First-principles data

We ran CCSD(T)//ωB97X-D3(BJ) on the gas-phase dissociative ionization e⁻ + AsMe2Ph → AsMe2 + Ph⁺ + 2 e⁻ (remark: not checked against measurements) and found that its thermochemical reaction threshold ΔE(0 K) is 11.50 eV.

When the gas-phase dissociative electron attachment e⁻ + SbMe2(NEt2) → SbMe2 + NEt2⁻ is calculated with B2GP-PLYP-D3(BJ)//ωB97X-D3(BJ) (remark: not checked against measurements), the thermochemical reaction threshold ΔE(0 K) is 1.55 eV.

We ran CCSD(T)//ωB97X-D3(BJ) on the gas-phase DEA reaction WClBr4 + e⁻ → WBr4⁻ + Cl (remark: not checked against measurements; some of this molecule's thresholds have a large triples correction) and found that its thermochemical reaction threshold ΔE(0 K) is 0.24 eV.

We ran CCSD(T)//ωB97X-D3(BJ) on the gas-phase dissociative ionization e⁻ + SiEt(NMe2)2 → Si(NMe2)2⁺ + C2H5 + 2 e⁻ (remark: not checked against measurements) and found that its thermochemical reaction threshold ΔE(0 K) is 9.09 eV.

When the gas-phase ion-pair formation e⁻ + CoCp(CO)(SMe2) → Co(CO)(SMe2)⁺ + Cp⁻ + e⁻ is calculated with r2SCAN-D4//ωB97X-D3(BJ) (remark: not checked against measurements; a ground state's spin is unsure), the thermochemical reaction threshold ΔE(0 K) is 7.83 eV.

When the gas-phase dissociative ionization e⁻ + SiCl2(OtBu) → SiCl2⁺ + OtBu + 2 e⁻ is calculated with CCSD(T)//ωB97X-D3(BJ) (remark: not checked against measurements), the thermochemical reaction threshold ΔE(0 K) is 12.80 eV.

We ran ωB97M-V//ωB97X-D3(BJ) on the gas-phase dissociative electron attachment e⁻ + WCl4(OiPr)2 → WCl3(OiPr)2⁻ + Cl (remark: not checked against measurements; far from the other functionals) and found that its thermochemical reaction threshold ΔE(0 K) is -0.02 eV.

We ran ωB97M-V//ωB97X-D3(BJ) on the gas-phase dissociative ionization e⁻ + NiCl2(tmeda) → NiCl2 + tmeda⁺ + 2 e⁻ (tmeda: tetramethylethylenediamine) (remark: not checked against measurements) and found that its thermochemical reaction threshold ΔE(0 K) is 9.58 eV.

When the gas-phase dissociative electron attachment e⁻ + ReO2Cl3 → ReOCl3⁻ + O is calculated with CCSD(T)//ωB97X-D3(BJ) (remark: not checked against measurements; a large triples correction), the thermochemical reaction threshold ΔE(0 K) is 1.97 eV.

We ran B2GP-PLYP-D3(BJ)//ωB97X-D3(BJ) on the gas-phase dissociative electron attachment e⁻ + Pd(NH2)(acac) → Pd(acac) + NH2⁻ (acac: acetylacetonato) (remark: not checked against measurements) and found that its thermochemical reaction threshold ΔE(0 K) is 1.56 eV.

When the gas-phase dissociative ionization e⁻ + SiCl3(hmds) → SiCl2(hmds) + Cl⁺ + 2 e⁻ (hmds: bis(trimethylsilyl)amido) is calculated with ωB97M-V//ωB97X-D3(BJ) (remark: not checked against measurements), the thermochemical reaction threshold ΔE(0 K) is 17.74 eV.

When the gas-phase dissociative ionization e⁻ + VCpF → VF + Cp⁺ + 2 e⁻ is calculated with B2GP-PLYP-D3(BJ)//ωB97X-D3(BJ) (remark: not checked against measurements), the thermochemical reaction threshold ΔE(0 K) is 12.84 eV.

When the gas-phase dissociative ionization e⁻ + AlMe(dmae) → AlMe + dmae⁺ (rearranged) + 2 e⁻ (dmae: 2-dimethylaminoethoxo) is calculated with CCSD(T)//ωB97X-D3(BJ) (remark: not checked against measurements), the thermochemical reaction threshold ΔE(0 K) is 8.76 eV.

When the gas-phase dissociative electron attachment e⁻ + SiMe2Ph → SiMe2⁻ + Ph is calculated with CCSD(T)//ωB97X-D3(BJ) (remark: not checked against measurements), the thermochemical reaction threshold ΔE(0 K) is 2.75 eV.

We ran r2SCAN-D4//ωB97X-D3(BJ) on the gas-phase ion-pair formation e⁻ + As(NEtMe)2(OH) → As(NEtMe)(OH)⁻ + NEtMe⁺ (rearranged) + e⁻ (remark: not checked against measurements) and found that its thermochemical reaction threshold ΔE(0 K) is 6.89 eV.

When the gas-phase ion-pair formation e⁻ + BH(NMe2) → BH⁻ + NMe2⁺ (rearranged) + e⁻ is calculated with r2SCAN-D4//ωB97X-D3(BJ) (remark: not checked against measurements), the thermochemical reaction threshold ΔE(0 K) is 10.42 eV.

When the dissociative (e,2e) reaction of gas-phase Ti(GeH3)Cl3 leading to atomic Cl and rearranged Ti(GeH3)Cl2⁺ is calculated with CCSD(T)//ωB97X-D3(BJ) (remark: not checked against measurements; some of this molecule's thresholds have a large triples correction; a ground state's spin is unsure), the thermochemical reaction threshold ΔE(0 K) is 12.05 eV.

When the gas-phase dissociative electron attachment e⁻ + TaF4(SMe) → TaF4 + SMe⁻ is calculated with CCSD(T)//ωB97X-D3(BJ) (remark: not checked against measurements), the thermochemical reaction threshold ΔE(0 K) is 1.48 eV.

When the gas-phase dissociative ionization e⁻ + Sn(tBu)(NMe2) → Sn(tBu) + NMe2⁺ (rearranged) + 2 e⁻ is calculated with ωB97M-V//ωB97X-D3(BJ) (remark: not checked against measurements), the thermochemical reaction threshold ΔE(0 K) is 8.38 eV.

We ran PBE0-D3(BJ)//ωB97X-D3(BJ) on the gas-phase dissociative electron attachment e⁻ + NbHEt4 → NbEt4 + H⁻ (remark: not checked against measurements) and found that its thermochemical reaction threshold ΔE(0 K) is 1.65 eV.

When the gas-phase dissociative ionization e⁻ + In(NH2)(NHtBu)2 → In(NH2)(NHtBu) + NHtBu⁺ (rearranged) + 2 e⁻ is calculated with ωB97M-V//ωB97X-D3(BJ) (remark: not checked against measurements), the thermochemical reaction threshold ΔE(0 K) is 7.78 eV.

We ran CCSD(T)//ωB97X-D3(BJ) on the gas-phase dissociative electron attachment e⁻ + Si(NH2)(OMe)3 → Si(NH2)(OMe)2⁻ + OCH3 (remark: not checked against measurements) and found that its thermochemical reaction threshold ΔE(0 K) is 4.14 eV.

When the gas-phase dissociative ionization e⁻ + MoO2H(iPr-amd) → MoO2H + iPr-amd⁺ (rearranged) + 2 e⁻ (iPr-amd: N,N'-diisopropylacetamidinato) is calculated with B2GP-PLYP-D3(BJ)//ωB97X-D3(BJ) (remark: not checked against measurements), the thermochemical reaction threshold ΔE(0 K) is 10.35 eV.

We ran PBE0-D3(BJ)//ωB97X-D3(BJ) on the gas-phase dissociative ionization e⁻ + AsCl2(hmds) → AsCl(hmds) + Cl⁺ + 2 e⁻ (hmds: bis(trimethylsilyl)amido) (remark: not checked against measurements) and found that its thermochemical reaction threshold ΔE(0 K) is 16.19 eV.

When the gas-phase dissociative ionization e⁻ + Sn(OH)(Me-amd) → Sn(Me-amd)⁺ + OH + 2 e⁻ (Me-amd: N,N'-dimethylacetamidinato) is calculated with CCSD(T)//ωB97X-D3(BJ) (remark: not checked against measurements), the thermochemical reaction threshold ΔE(0 K) is 9.62 eV.

When the gas-phase ion-pair formation e⁻ + Ta(NtBu)(NMe2)3 → Ta(NtBu)(NMe2)2⁻ + NMe2⁺ (rearranged) + e⁻ is calculated with r2SCAN-D4//ωB97X-D3(BJ) (remark: not checked against measurements), the thermochemical reaction threshold ΔE(0 K) is 9.31 eV.

We ran ωB97M-V//ωB97X-D3(BJ) on the gas-phase ion-pair formation e⁻ + Ta(NMe2)2 → Ta(NMe2)⁻ + NMe2⁺ (rearranged) + e⁻ (remark: not checked against measurements) and found that its thermochemical reaction threshold ΔE(0 K) is 9.47 eV.

When the Ge(OH)⁺ + Me-amd + 2 e⁻ dissociative-ionization channel of e⁻ + Ge(OH)(Me-amd) in the gas phase (Me-amd: N,N'-dimethylacetamidinato) is calculated with CCSD(T)//ωB97X-D3(BJ) (remark: not checked against measurements), the thermochemical reaction threshold ΔE(0 K) is 10.59 eV.

When the gas-phase reaction e + NbF3Cl2 → NbF3Cl + Cl⁺ + 2e is calculated with CCSD(T)//ωB97X-D3(BJ) (remark: not checked against measurements), the thermochemical reaction threshold ΔE(0 K) is 16.36 eV.

We ran CCSD(T)//ωB97X-D3(BJ) on the gas-phase dissociative ionization e⁻ + ScCl3(OMe2) → ScCl2(OMe2)⁺ + Cl + 2 e⁻ (remark: not checked against measurements) and found that its thermochemical reaction threshold ΔE(0 K) is 11.32 eV.

We ran r2SCAN-D4//ωB97X-D3(BJ) on the gas-phase dissociative ionization e⁻ + Ti(vinyl)(NMe2)3 → Ti(NMe2)3 + C2H3⁺ + 2 e⁻ (remark: not checked against measurements) and found that its thermochemical reaction threshold ΔE(0 K) is 11.86 eV.

When the gas-phase dissociative electron attachment e⁻ + BCl2(NC4H8) → BCl(NC4H8)⁻ + Cl (ligand: pyrrolidino) is calculated with ωB97M-V//ωB97X-D3(BJ) (remark: not checked against measurements), the thermochemical reaction threshold ΔE(0 K) is 4.67 eV.